hafnium(IV) silicate in No. 141, Al atom occupying a Si lattice site complexed with a H interstitial, charge 0, atom: O with 1 Al at 1.71 Å and 2 Hf at 2.03 to 2.19 Å, 1.7 Å from the defect
functional: r2SCAN
QTAIM atomic charge of O in the ground state: -1.43 e
O Bader charge variation ΔQ with respect to the perfect lattice: 0.05 e

monoclinic hafnium(IV) oxide, Mg atom occupying a Hf lattice site complexed with a Ta atom occupying a Hf lattice site, charge -1, atom: O with 1 Ta at 1.99 Å, 1 Hf at 2.03 Å and 1 Mg at 2.04 Å, 2.0 Å from the defect
functional: r2SCAN
QTAIM atomic charge of O in the ground state: -1.27 e
O Bader charge variation ΔQ with respect to the perfect lattice: 0.02 e

Si0.5Ge0.5(100)-(2×1), with one Cl on each dimer atom, O atom (in Cl2MoO2; bonded to Mo, and to Si of the surface) of reacted MoO2Cl2 (turned into Cl3MoO2 (with Cl from the slab, on Si)), coverage 0.82 per nm²
functional: r2SCAN on r2SCAN+rVV10 geometries
remark: one random arrangement of the alloy; other products may be lower
atoms-in-molecules (AIM) charge on O in the ground state: -1.31 e

a-InGaZnO₄ functionalized with OH at 6.9 groups/nm², O atom (in a molecule with no bond to the surface; bonded to C; one of 6 alike) of intact adsorbed W(CO)6, 0.86 nm⁻² coverage
functional: r2SCAN on r2SCAN+rVV10 geometries
remark: one small patch, and a learned potential made the glass; the surface is metastable, as it has a lower form
atoms-in-molecules (AIM) charge on O in the ground state: -1.14 e
final-state partial charge on O from Bader analysis, including the charge of the core hole: -0.69 e
adsorbate's uptake of Bader electrons in response to core ionisation (overstates the charge transfer): 0.06
highest minus lowest initial-state O 1s core-level shift (CLS) among like atoms: 0.10 eV

hexagonal La2O3 in P-3m1, Y on La's site next to a vacancy of O, charge 0, on the O site with 6 La at 2.73 Å, atom: O with 5 La at 2.68 to 2.75 Å and 1 Y at 2.80 Å, 2.8 Å from the defect
functional: r2SCAN
remark: leaves out electrons in basins with no nucleus
QTAIM atomic charge of O in the ground state: -1.45 e
O Bader charge variation ΔQ with respect to the perfect lattice: -0.01 e

β-gallium sesquioxide in No. 12, Ca atom occupying a Ga lattice site complexed with the Ga self-interstitial, charge 0, on the Ga site with 6 O at 1.94 to 2.07 Å, atom: O with 2 Ga at 1.79 to 1.86 Å and 1 Ca at 2.17 Å, 2.2 Å from the defect
functional: r2SCAN
QTAIM atomic charge of O in the ground state: -1.32 e
O Bader charge variation ΔQ with respect to the perfect lattice: -0.02 e